Computed values

Pb₄ZnCdSn₂Te₈ (space group I4/mmm) was studied in rMS-RPBEl (remark: doubtful: it includes the strain energy of another functional's geometry), where its enthalpy of mixing ΔH_mix from the P4/mmm end members Pb₂CdSnTe₄ and Pb₂ZnSnTe₄ equals -1.508 meV per atom.